Computed values

Crystal	Symmetry	Case	Theory	Remark	Formation energy [eV/atom]	lab value
MgHgS2	C2/c	-	hybrid DFT (HSE06)	doubtful: it includes the strain energy of another functional's geometry	-0.8	-
ordered Sr₀.₅Ca₀.₅O	P3̄m1	P-3m1 order with 12% unlike pairs	SCAN	doubtful: it includes the strain energy of another functional's geometry	-3.0	-
LuFeSi	P6̄2m	-	DFT-PBEsol	-	-0.6	-
ordered Ge₀.₇₅Si₀.₂₅C	P6̄m2	-	r2SCAN+rVV10	-	0.7	-
WP	Fm-3m	-	DFT (r2SCAN)	-	0.4	-
ordered Mg₀.₅Zn₀.₅SnSb₂	I4̄	-	PET-OMAD-S (machine-learned potential)	-	-0.1	-
ordered Mg₀.₂₅Cd₀.₅Zn₀.₂₅Se	P1	-	hybrid DFT (HSE06)	-	-0.9	-
Zr2Si	P4/nmm	-	hybrid DFT (HSE06)	doubtful: it includes the strain energy of another functional's geometry	-0.7	Zr2Si (I4/mcm): formation enthalpy = -210 kJ/mol, or -0.724 eV/atom (298 K)
Ag₂CdSiS₃Te	Pm	-	hybrid DFT (HSE06)	-	-0.5	-
In2MoO6	I-42m	-	LAK	-	-2.1	-
CrFe₃	R3̄m	-	PET-OMat-S (machine-learned potential)	-	0.1	-
Pb3MgSe4	R-3m	-	optB88-vdW	doubtful: it includes the strain energy of another functional's geometry	-0.8	-